Computed values

Compound; Space group; Functional; Result
Ca₂YMg₉ intermetallic; R3̄m, #166; r2SCAN; "principal EFG component Vzz at the Ca site -0.08 ×10²¹ V/m²; asymmetry parameter η of the Ca EFG tensor 0.00; magnitude of CQ(Ca) 0.078 MHz; highest NQR transition frequency for Ca 0.017 MHz"
Mg₂In intermetallic; Immm, #71; r2SCAN; "principal EFG component Vzz at the Mg site -0.15 ×10²¹ V/m²; asymmetry parameter η of the Mg EFG tensor 0.57; magnitude of CQ(Mg) 0.739 MHz; highest NQR transition frequency for Mg 0.210 MHz; principal EFG component Vzz at the In site 6.89 ×10²¹ V/m²; asymmetry parameter η of the In EFG tensor 0.28"
cesium lithium iodide (CsLi₂I₃); Cmcm, #63; r²SCAN+rVV10; "principal EFG component Vzz at the Cs site 2.88 ×10²¹ V/m²; asymmetry parameter η of the Cs EFG tensor 0.76; magnitude of CQ(Cs) 0.239 MHz; highest NQR transition frequency for Cs 0.048 MHz; principal EFG component Vzz at the Li site -0.053 ×10²¹ V/m²; asymmetry parameter η of the Li EFG tensor 0.90"
barium zinc germanide (Ba₂Zn₂Ge); C2/m, #12; r2SCAN; "principal EFG component Vzz at the Ge site -2.56 ×10²¹ V/m²; asymmetry parameter η of the Ge EFG tensor 0.78; magnitude of CQ(Ge) 12.2 MHz; highest NQR transition frequency for Ge 1.92 MHz"
As₂Ca₂NRu₂; C2/m, #12; r2SCAN; "principal EFG component Vzz at the Ca site 1.05 ×10²¹ V/m²; asymmetry parameter η of the Ca EFG tensor 0.64; magnitude of CQ(Ca) 1.04 MHz; highest NQR transition frequency for Ca 0.212 MHz; principal EFG component Vzz at the Ru site 2.85 ×10²¹ V/m²; asymmetry parameter η of the Ru EFG tensor 0.47"
thallium gallium chromium fluoride (Tl₂GaCrF₆); Pmmn, #59; r²SCAN+U; "principal EFG component Vzz at the Tl site 8.94 ×10²¹ V/m²; asymmetry parameter η of the Tl EFG tensor 0.64; principal EFG component Vzz at the Ga site -6.32 ×10²¹ V/m²; asymmetry parameter η of the Ga EFG tensor 0.57; magnitude of CQ(Ga) 26.1 MHz; highest NQR transition frequency for Ga 13.7 MHz"
CaAuGe2; Cmcm; r2SCAN; "principal EFG component Vzz at the Ca site 1.16 ×10²¹ V/m²; asymmetry parameter η of the Ca EFG tensor 0.58; magnitude of CQ(Ca) 1.15 MHz; highest NQR transition frequency for Ca 0.237 MHz"
yttrium scandium palladium oxide (YSc₂PdO); P4/mmm, #123; r2SCAN; "principal EFG component Vzz at the Y site 0.32 ×10²¹ V/m²; asymmetry parameter η of the Y EFG tensor 0.00; principal EFG component Vzz at the Sc site -3.06 ×10²¹ V/m²; asymmetry parameter η of the Sc EFG tensor 0.40; magnitude of CQ(Sc) 16.3 MHz; highest NQR transition frequency for Sc 3.43 MHz"
YPd₂Ga intermetallic; Pnma, #62; r2SCAN; "principal EFG component Vzz at the Y site 4.06 ×10²¹ V/m²; asymmetry parameter η of the Y EFG tensor 0.69; principal EFG component Vzz at the Pd site -5.93 ×10²¹ V/m²; asymmetry parameter η of the Pd EFG tensor 0.82; magnitude of CQ(Pd) 94.7 MHz; highest NQR transition frequency for Pd 25.8 MHz"
Ba4CaTa3O12; Im-3m; r2SCAN; "principal EFG component Vzz at the Ba site 0.88 ×10²¹ V/m²; asymmetry parameter η of the Ba EFG tensor 0.00; magnitude of CQ(Ba) 5.03 MHz; highest NQR transition frequency for Ba 2.51 MHz; principal EFG component Vzz at the Ca site 0.00 ×10²¹ V/m²; principal EFG component Vzz at the Ta site -57.4 ×10²¹ V/m²"
ScRu2In; P4/mmm; r2SCAN; "principal EFG component Vzz at the Sc site 0.19 ×10²¹ V/m²; asymmetry parameter η of the Sc EFG tensor 0.00; magnitude of CQ(Sc) 0.992 MHz; highest NQR transition frequency for Sc 0.213 MHz; principal EFG component Vzz at the Ru site -2.68 ×10²¹ V/m²; asymmetry parameter η of the Ru EFG tensor 0.27"
Zr₂TaFe₈Al intermetallic; R3m, #160; r2SCAN; "principal EFG component Vzz at the Ta site -2.42 ×10²¹ V/m²; asymmetry parameter η of the Ta EFG tensor 0.00; magnitude of CQ(Ta) 185 MHz; highest NQR transition frequency for Ta 39.7 MHz; principal EFG component Vzz at the Al site 0.03 ×10²¹ V/m²"